{"compound": "Sn2Si3Ge5", "space_group": "R3m, No. 160", "method": "DFT (LDA)", "remark": "without LO-TO splitting", "highest optical phonon frequency at Γ [cm⁻¹]": 394}
{"compound": "In2Al2N3As", "space_group": "Cmm2", "method": "DFT (PBEsol)", "volume per atom [Å3/atom]": 15}